Calculated properties

[VASP (PBE)] P in Si(001) under H at Δμ = −0.38 eV: surface energy = 0.645 J/m², clearing potential = -0.947 eV, distance to a phase boundary = 0.26 eV
[RPBE] BaNiGe (Pnma), (001) surface: barrier to splitting gaseous NH3 in RPBE = 0.52 eV, barrier to splitting adsorbed NH3 in RPBE = 0.94 eV, transition-state energy for splitting NH3 in RPBE = 0.52 eV, adsorption energy of whole NH3 in RPBE = -0.43 eV, energy of NH3's fragments side by side in RPBE = -0.49 eV